DFT results

[r²SCAN+rVV10] OH-terminated α-cristobalite SiO₂(101) with 4.9 single Si-OH groups per nm², band of the scissor of CH2 bonded to C and O (3 modes per cell) at the reacting site after the step O-H* + Hf(OEt)4 → O-Hf(OEt)3* + EtOH, 1.6 nm² cell (remark: not checked against measurements; the product may have lower forms): infrared intensity (per cell, field normal to the surface) = 2.4 km/mol
[r²SCAN+rVV10] β-Si3N4(0001) with 6.0 NH2 and 6.0 NH per nm², band of the wag of NH2 bonded to Hf and Si (the 3rd highest in wavenumber of 3 such; one mode per cell) at the reacting site after the step N-H* + HfCl4 → N-HfCl3* + HCl, 1.5 nm² cell (remark: not checked against measurements; the product may have lower forms; less sure, as it couples to atoms that were held): infrared intensity (per cell, field normal to the surface) = 13 km/mol
[PBEsol] amorphous InGaZnO₄ with a surface OH density of 6.9 nm⁻², band of the O-H stretch of OH bonded to two Zn (one mode per cell) at the reacting site after the step O-H* + O-SiH2(NEt2)* → (O)2SiH2* + HNEt2 (earlier: SiH2(NEt2)2 binds at O-H and loses NEt2 as HNEt2), 1.2 nm² cell (remark: not checked against measurements; one small patch, and a learned potential made the glass; the product may have lower forms): infrared intensity (per cell, field normal to the surface) = 19 km/mol
[rev-vdW-DF2] bare (1̄11) surface of monoclinic ZrO₂, band of the antisymmetric deformation of CH3 bonded to N (mixed with the umbrella of CH3 bonded to N; the lower in wavenumber of 2 such; one mode per cell) at the reacting site after the step SiMe3(NMe2) → SiMe3* + NMe2*, 1.3 nm² cell (remark: not checked against measurements; the product may have lower forms): infrared intensity (per cell, field normal to the surface) = 2.5 km/mol
[PBEsol] bare (111)-oriented Ir, band of the skeletal bend at CH bonded to two C and Co (mixed with the antisymmetric Co-C stretch of CH bonded to two C and Co; the lower in wavenumber of 2 such; 2 modes per cell) at the reacting site after the step CoCp(CO)2 → Co(C5H5)(CO)* + CO*, 1.0 nm² cell (remark: not checked against measurements; the product may have lower forms): infrared intensity (per cell, field normal to the surface) = 2.3 km/mol
[r²SCAN+rVV10] amorphous HfO2 with 6.7 OH per nm², band of the bend of OH bonded to two Hf (the 3rd highest in wavenumber of 6 such; 3 modes per cell), 1.2 nm² cell (remark: not checked against measurements; one small patch, and a learned potential made the glass): infrared intensity (per cell, field normal to the surface) = 24 km/mol
[r²SCAN+rVV10] (0001)-oriented α-Al₂O₃ with a hydroxylated surface (15.3 bridging OH sites/nm²), band of the scissor of CH2 bonded to C and Zn (one mode per cell) at the reacting site after the step O-SiMe3* + ZnEt2 → O-ZnEt* + SiMe3Et (earlier: SiMe3(NMe2) binds at O-H and loses NMe2 as HNMe2), 1.4 nm² cell (remark: not checked against measurements; the product may have lower forms): infrared intensity (per cell, field normal to the surface) = 2.5 km/mol
[rev-vdW-DF2] one-third dissociated H₂S monolayer on zinc-blende ZnS(110) (one molecule per surface Zn, fragments SH and H), band of the S-H stretch of hydrogen-bonded SH2 bonded to Zn (the higher in wavenumber of 2 such; one mode per cell) at the reacting site after the step S-H* + MoO2Cl2 → S-MoO2Cl* + HCl, 1.2 nm² cell (remark: not checked against measurements; the product may have lower forms): infrared intensity (per cell, field normal to the surface) = 14 km/mol
[r²SCAN+rVV10] bare Mo(110), band of the skeletal bend at N bonded to two C and two Mo (mixed with the rock of CH3 bonded to N; symmetric Mo-N stretch of N bonded to two C and two Mo; one mode per cell) at the reacting site before the step NMe2* + H* → HNMe2 (earlier: HNMe2 dissociates at a bond to H), 1.1 nm² cell (remark: not checked against measurements): infrared intensity (per cell, field normal to the surface) = 0.0 km/mol
[PBEsol] H-saturated Si(100)-2×1 (two H per dimer, one on each Si), band of the symmetric C-H stretch of CH2 bonded to two C (one mode per cell) at the reacting site after the step Si-H* + Ru(EtCp)(dmpd) → Si-Ru(EtCp)* + Hdmpd (dmpd = 2,4-dimethylpentadienyl), 1.2 nm² cell (remark: not checked against measurements; the product may have lower forms; rough, from few k-points): infrared intensity (per cell, summed over both in-plane directions) = 5.3 km/mol
[r²SCAN+rVV10] pristine Ge(100) in the p(2×2) asymmetric-dimer structure, band of the Ge-Cl stretch of Cl bonded to Ge (one mode per cell) at the reacting site after the step MoO2Cl2 → MoO2Cl* + Cl*, 1.3 nm² cell (remark: not checked against measurements; the product may have lower forms): infrared intensity (per cell, field normal to the surface) = 3.8 km/mol
[PBEsol] TiN(111) with one monolayer of O continuing the lattice at the next N sites, every third O carrying H, band of the bend of OH bonded to three Ti (4 modes per cell) at the reacting site after the step O-H* + MoO2Cl2 → O-MoO2Cl* + HCl, 0.9 nm² cell (remark: not checked against measurements; an idealized termination; the product may have lower forms): infrared intensity (per cell, field normal to the surface) = 17 km/mol
[rev-vdW-DF2] bare (0001)-oriented Ru, band of the Ru-C stretch of CH bonded to two C and Ru (mixed with the skeletal bend at CH bonded to two C and Ru; one mode per cell) at the reacting site after the step C5H5* → C5H4* + H* (earlier: Cp is adsorbed alone), 1.0 nm² cell (remark: not checked against measurements; the product may have lower forms): infrared intensity (per cell, field normal to the surface) = 0.0 km/mol